single F atom inserted into amorphous Ta<sub>50</sub>N<sub>32</sub>O<sub>18</sub>, averaged over cells
functional: r2SCAN on a learned potential's geometries
remark: a learned potential made the glass; too high, as those sites weren't relaxed in DFT
median energy of its other sites above the most stable: 2.89 eV